First-principles data

Formula; Space group; Case; Method; Remark; Result
ordered InSe₀.₅S₀.₅; R3m; two-dimensional crystal, 1 ML; rVV10; doubtful; E_vac − E_VBM 6.4 eV
ordered Hf₀.₅Zr₀.₅Ge₀.₅Sn₀.₅O₄; I4̄; Hᵢ× defect, 24-atom supercell; rev-vdW-DF2; -; "total magnetization of the cell 1 μB; largest on-site spin moment 0.291 μB"